Computed values

[r²SCAN] Zr3InC (Pm-3m), neutral B interstitial, 40-atom cell: maximum host-atom displacement = 0.122 Å
[r²SCAN] monoclinic Sr2CoZnO2Se2 (Cm), neutral oxygen self-interstitial (O(i)), 32 atoms per supercell: maximum host-atom displacement = 0.558 Å
[r²SCAN] cubic V (Pm-3n), neutral interstitial oxygen (O(i)), 32 atoms per supercell: maximum host-atom displacement = 0.231 Å
[r²SCAN] rhombohedral CdSe (R3m), neutral interstitial lithium (Li(i)), 24 atoms per supercell: maximum host-atom displacement = 0.115 Å
[r²SCAN] In6AlP5Sb2 (P1), neutral O interstitial, 28-atom cell: maximum host-atom displacement = 0.476 Å
[r²SCAN] trigonal Ge10Si3C3 (P3m1), neutral germanium-site vacancy (V(Ge)) (site 3 of 10), 48 atoms per supercell: maximum host-atom displacement = 1.829 Å
[r²SCAN] hexagonal Ti5Co3 (P6_3/mcm), neutral interstitial oxygen (O(i)), 32 atoms per supercell: maximum host-atom displacement = 0.050 Å
[GGA-PBEsol] triclinic MnCr2S4 (P-1), neutral manganese self-interstitial (Mn(i)), 28 atoms per supercell: maximum host-atom displacement = 0.165 Å
[r²SCAN] tetragonal MgY2Pd3Al4 (P-4m2), neutral interstitial krypton (Kr(i)), 30 atoms per supercell: maximum host-atom displacement = 1.719 Å
[r²SCAN] cubic CdO (Fm-3m), neutral oxygen self-interstitial (O(i)), 32 atoms per supercell: maximum host-atom displacement = 0.704 Å
[r²SCAN] rhombohedral Zr2Ti2NbN5 (R3m), neutral niobium-on-zirconium antisite defect (Nb(Zr)) (site 2 of 2), 40 atoms per supercell (remark: doubtful: the cells may differ in a second way, such as a distortion that only some of them made, so their differences needn't come from the stated change): maximum host-atom displacement = 0.127 Å
[r²SCAN] tetragonal MgRh4Al3 (P4/mmm), neutral interstitial helium (He(i)), 32 atoms per supercell: maximum host-atom displacement = 0.373 Å
[r²SCAN] tetragonal IrAl5 (I4/mcm), neutral iridium self-interstitial (Ir(i)), 48 atoms per supercell: maximum host-atom displacement = 0.203 Å
[r²SCAN] trigonal YZrIr (P31m), neutral iridium self-interstitial (Ir(i)), 27 atoms per supercell: maximum host-atom displacement = 1.879 Å
[r²SCAN] orthorhombic Ga2NAs (Pmc2_1), neutral gallium-site vacancy (V(Ga)) (site 2 of 2), 32 atoms per supercell: maximum host-atom displacement = 0.476 Å
[r²SCAN] rhombohedral ordered CaMg1.5Zn0.5 (R-3m), neutral interstitial oxygen (O(i)), 24 atoms per supercell: maximum host-atom displacement = 0.181 Å